triclinic SnTiTeSSe2 (P1) / MACE-MPA-0 (machine-learned potential) / highest phonon frequency at q = 0 for the cell used in the calculation 351.3 cm^-1 / mixing energy relative to TiSnS2Se2 and TiSnTe2Se2 in the C2 structure -4.456 meV atom⁻¹
4H-SnS2 (P63mc) / r²SCAN+rVV10 / cell volume per atom 23.1 Å^3/atom
WPd3 (I4/mmm), at 5 GPa / r2SCAN / lattice parameter a 3.824 angstrom / lattice constant c 7.926 angstrom / density ρ 14.42 g/cm^3 / mean distance to the closest neighbouring atom 2.704 angstrom
orthorhombic Ga2Ir (Immm) / MS2 (remark: doubtful: it includes the strain energy of another functional's geometry) / ΔEf -0.36 eV per atom
triclinic FeZnP2O7 (P1) / PBEsol / ΔEf -1.90 eV per atom
Cs4Ca2Te3S (Cm) / HSE12 / hole effective mass mh* harmonically averaged over directions 1.212 m_0 / highest phonon frequency at q = 0 for the cell used in the calculation 276.7 cm^-1 / mixing energy relative to Cs2CaTe2 and Cs2CaS2 in the Ibam structure 3.925 meV atom⁻¹
tetragonal WNb2 (I4/mmm) / PBEsol / ρab (phonon-limited, 300 K) 8.479 μΩ-cm / phonon-induced electrical resistivity in the c direction at 300 K 11.14 μΩ-cm / e-ph coupling constant 0.631 / electron MFP at 300 K 7.284 nm
tetragonal AgZrHfMg (P4mm) / r2SCAN / ρab (phonon-limited, 300 K) 16.58 μΩ-cm / phonon-induced electrical resistivity in the c direction at 300 K 17.93 μΩ-cm / e-ph coupling constant 0.228 / electron MFP at 300 K 12.73 nm
trigonal Ac2AsH2Br (P-3m1) / r2SCAN / cell volume per atom 23.2 Å^3/atom
In3AlAs2P2 (Fmm2) / PBEsol / bulk elastic modulus 65 GPa
La2BiO2 (I4/mmm), -1.6% biaxial strain in the (001) plane / v2-sregTM / electronic density of states near the Fermi level (within about 0.2 eV) 0.153 states/eV per atom
monoclinic Al2Te3 (Cm) / TPSSh / calculated energy band gap 1.55 eV; vs expt.: Al2Te3 (phase not stated): band gap 2.5 eV
Cd2Zn2S3Se (R3m) / PBEsol / cell volume per atom 22.7 Å^3/atom
Ga2IBr3 (Cm) / PET-OMat-S+D3(BJ) (machine-learned potential) / bulk elastic modulus 10 GPa
tetragonal BiY2O2 (I4/mmm), (100) in-plane biaxial strain of -2.4% / HSE06 (remark: doubtful) / strain energy 8.535 meV atom⁻¹
cubic ordered Mg0.5Cd0.5Sc (Fm-3m) / PBEsol / electrical resistivity at 300 K 41.0 μΩ-cm